Calculated properties

According to r2SCAN, Nb2MoO6 (P4_2/n) has a calculated density of 5.96 g cm⁻³, a signed distance to the hull of all other phases (positive above) of 24 meV/atom and an atomization energy per atom of 6.52 eV atom⁻¹.
At the r2SCAN+rVV10 level, Sb2B3N3TeI (R32) shows an atomic volume of 21.3 Å3/atom.
At the r2SCAN+rVV10 level, Mg2HfAs (P2/m) shows a formation energy of -0.52 eV atom⁻¹.
According to r2SCAN, Sr5VSb4 (C2) has a calculated density of 4.78 g cm⁻³, a signed distance to the hull of all other phases (positive above) of 51 meV/atom and an atomization energy per atom of 3.46 eV atom⁻¹.
At the r2SCAN level, Au2SbI (C2/m) shows a net magnetic moment μ of 0.00 μB per atom.
According to r2SCAN, Ba2MoN2 (Ibam) has a calculated density of 5.30 g cm⁻³, a signed distance to the hull of all other phases (positive above) of 327 meV/atom, an atomization energy per atom of 4.40 eV atom⁻¹ and a N(EF) of 0.51 per eV per atom.
In the lab, BaCoO3 (P63/mmc) shows a density of 6.1 g/cm³ (BaNiO3 type). At the r2SCAN+U level, 2H-BaCoO3 (P6_3/mmc) shows a calculated density of 6.13 g cm⁻³ and a signed distance to the hull of all other phases (positive above) of -28 meV/atom.
At the r2SCAN+U+rVV10 level, Fe3O3(OH)3·H2O (P1) shows a bulk modulus B0 of 115 GPa.